DFT (PBEsol) run on PbSn3Te4 (Pm-3m, #221) finished: ΔHf = -0.3 eV atom⁻¹
DFT (PBE) run on Nb3Si2Ta3 (R32, #155) (remark: doubtful: it includes the strain energy of another functional's geometry) finished: ΔHf = -0.3 eV atom⁻¹
PBE+D3(BJ) run on AlAs2Ga (Pm, #6) finished: ΔHf = -0.4 eV atom⁻¹
optB88-vdW run on MoTi (R-3m, #166) finished: ΔHf = 0.1 eV atom⁻¹
MACE-MPA-0+D3(BJ) (machine-learned potential) run on O3ScY (R3c, #161) finished: ΔHf = -3.8 eV atom⁻¹
DFT (PBE) run on Al4Ga3As7 (R3m) finished: ΔHf = -0.4 eV atom⁻¹
DFT-LDA run on AlBNP (P3m1, #156) finished: ΔHf = -0.5 eV atom⁻¹
DFT (PBE) run on Ge2O8TiZr (Pmm2, #25) (remark: doubtful: it includes the strain energy of another functional's geometry) finished: ΔHf = -2.2 eV atom⁻¹
DFT-LDA run on O6SeW (P4mm, #99) finished: ΔHf = -1.4 eV atom⁻¹
DFT (PBEsol) run on Hf2O10Zr3 (C2/m, #12) finished: ΔHf = -3.6 eV atom⁻¹
PBE+rVV10L run on Ge2BiSbTe5 (R3m) (remark: doubtful: it includes the strain energy of another functional's geometry) finished: ΔHf = -0.1 eV atom⁻¹
DFT (PBE) run on Ga2AlBi3 (P63mc) finished: ΔHf = 0.0 eV atom⁻¹